DFT results

r2SCAN+SOC predicts that electrons in ScAlO3 in P21/m has a Seebeck coefficient at 900 K (doping 1e+18 per cm³) of -801 μV/K, a Seebeck coefficient at 900 K (doping 1e+19 per cm³) of -603 μV/K, a Seebeck coefficient at 900 K (doping 1e+20 per cm³) of -405 μV/K and a Seebeck coefficient at 900 K (doping 1e+21 per cm³) of -214 μV/K.

DFT (r2SCAN) gives La₂O₄Pt in Cmce, orthorhombic a calculated least direct gap of 0.86 eV and a calculated band gap with spin-orbit coupling of 0.73 eV.